Calculated properties

| crystal | symmetry | method | volume [Å³ per atom] |
|---|---|---|---|
| CaMg2PBi | No. 156 | r2SCAN meta-GGA | 25.6 |
| RbICl6 | No. 166 | PET-MAD-S 1.6+D3(BJ) (machine-learned potential) | 30.0 |
| CsY2Br7 | No. 65 | AM05 | 36.0 |
| Y6RuGa2 | No. 189 | r2SCAN meta-GGA | 25.7 |
| MnPd2Pt2Zn3 | No. 47 | DFT (PBEsol) | 14.0 |
| Au4In | No. 87 | DFT (PBEsol) | 17.7 |
| Tl2CSe2S | No. 9 | DFT (PBEsol) | 25.0 |
| MgAl2Te4 | No. 5 | r2SCAN meta-GGA | 32.9 |